1. C (carbon) in Fd-3m, no. 227, bromine substitutional: HSE06 Br–C nearest-neighbour bond length for charge +3 1.83 Å, off-centre displacement of the Br atom at charge +3 0.01 Å, Br–C nearest-neighbour bond length for charge +2 1.82 Å, off-centre displacement of the Br atom at charge +2 0.12 Å, Br–C nearest-neighbour bond length for charge +1 1.83 Å, off-centre displacement of the Br atom at charge +1 0.28 Å